Simulation summary

As measured, unstrained MgSe (zinc blende, F-43m) has a band gap of 4.05 eV (300 K). According to DD-r2SCANH, wurtzite MgSe (P63mc) (+2.4% biaxial strain in the (11-20) plane) has a calculated band gap Eg of 4.3 eV.